r2SCAN run on NiRuCuSi [F-43m] finished: stiffness matrix element C11 = 311 GPa, stiffness matrix element C12 = 205 GPa, stiffness matrix element C44 = 108 GPa
r2SCAN+rVV10 run on ordered BaSe0.75S0.25 [Pmmm] finished: volume = 35.2 A^3/atom
r2SCAN+rVV10 run on Tl2MgGeSe4 [I-42m] finished: selenium 4p occupation number per atom = 4.6, selenium 4p band centre (filled states only, valence band top at zero) = -2.27 eV
r2SCAN run on Zr4PdGa [I422] finished: Bader volume averaged over Zr sites = 19.3 Å^3, Bader volume averaged over Pd sites = 22.9 Å^3, Bader volume averaged over Ga sites = 21.2 Å^3
r2SCAN run on Sr2Zn4Ga3Ge [P-4m2] finished: Bader volume averaged over Sr sites = 19.0 Å^3, Bader volume averaged over Zn sites = 18.7 Å^3, Bader volume averaged over Ga sites = 21.9 Å^3, Bader volume averaged over Ge sites = 23.6 Å^3
r2SCAN run on Sc2SbSe [R-3m] finished: R(450 nm) = 37 %, R(550 nm) = 33 %, R(633 nm) = 33 %, R(650 nm) = 34 %
r2SCAN+rVV10 run on Cs2SrCaI6 [Fm-3m] finished: Bader volume averaged over Cs sites = 47.0 Å^3, Bader volume averaged over Sr sites = 19.3 Å^3, Bader volume averaged over Ca sites = 14.0 Å^3, Bader volume averaged over I sites = 58.2 Å^3
r2SCAN run on CuAgZn [P4/nmm] finished: minimum Cu–Cu interatomic distance = 2.49 Å, shortest Cu–Zn bond length = 2.51 Å, shortest Ag–Zn bond length = 2.73 Å
r2SCAN run on manganese silicon nitride [Pna2_1] finished: average manganese spin moment with its induced spin polarisation included = 4.77 μB
r2SCAN run on SnAs2O4 [P2_1/c] finished: K0 = 17 GPa
r2SCAN run on BaIr2B2 [I4/mmm] finished: K0 = 110 GPa
r2SCAN run on Ti2BiS [R3m] finished: λ_dip (reflectance) = 410 nm, dip reflectivity R_dip = 47 %
r2SCAN run on Ti6CN2 [P4_2/mnm] finished: Bader volume averaged over Ti sites = 12.3 Å^3, Bader volume averaged over C sites = 14.8 Å^3, Bader volume averaged over N sites = 12.1 Å^3
r2SCAN+rVV10 run on BiInBr4 [C2/c] finished: absolute value of the nuclear quadrupole coupling constant of indium = 60.8 MHz, highest NQR transition frequency for In = 9.81 MHz
r2SCAN run on TiNb12Al3 [Pmmm] finished: minimum Nb–Nb interatomic distance = 2.52 Å, shortest Nb–Al bond length = 2.88 Å, shortest Ti–Nb bond length = 2.90 Å
r2SCAN run on La4Ag3Au [Pmm2] finished: mean Bader effective charge QB of La = 1.35 e, mean Bader effective charge QB of Ag = -1.26 e, mean Bader effective charge QB of Au = -1.61 e